DFT results

According to r²SCAN, a neutral Si-on-Zn antisite defect (SiZn) in ZnSiCl6 [R-3] (supercell of 32 atoms) has a mean outward shift of the defect site's first shell of neighbours of 0.081 Å and a largest shift of a host atom of 0.091 Å.
According to GGA-PBEsol, a neutral As-on-I antisite defect (AsI) in Cd2AsI [R3m] (supercell of 28 atoms) has a mean outward shift of the defect site's first shell of neighbours of -0.498 Å and a largest shift of a host atom of 0.579 Å.